DFT results

Crystal; Symmetry; Case; Theory; Mean electron effective mass [m_e]
Cu2MoSe4; I-42m; 2D sheet, thickness of 2 layers; DFT (LDA); 0.90
Ba2SrMgSi2; Pmc21; -; DFT-r2SCAN; 0.30